Formula, Case, Theory, Remark, "lg(k_des/s⁻¹) for gaseous product desorption, T = 250 °C", log10 of the reactive sticking coefficient at 250 °C
amorphous SiO2 with 4.1 OH per nm², "reaction O-H* + Ru(EtCp)2 → O-Ru(EtCp)* + EtCpH (Ru(EtCp)2 = bis(ethylcyclopentadienyl)ruthenium) at a full inhibitor layer of tris(dimethylamino)(methyl)silane (bound by SiMe(NMe2)3 + H* → SiC5H15N2* + C2H7N; 1.4 per nm²), 1.45 nm² cell, gas at 10 Pa", transition-state theory on r2SCAN+rVV10, not checked against measurements; one patch of a glass that a learned potential made; the slab has a lower form; with estimated vibrations, 5.4, -23.2
a-HfO2 with an OH site density of 6.7 sites/nm², "reaction [C6H6N]* + HfCpCl3 → Cl* + [C6H6N]Hf(C5H5)Cl2 (HfCpCl3 = trichloro(cyclopentadienyl)hafnium) at a full inhibitor layer of aniline (bound by aniline + OH* → C6H6N* + H2O; 4.2 per nm²), A = 1.19 nm², P = 10 Pa", transition-state theory on r2SCAN+rVV10, not checked against measurements; one patch of a glass that a learned potential made; with estimated vibrations, 12.6, -15.0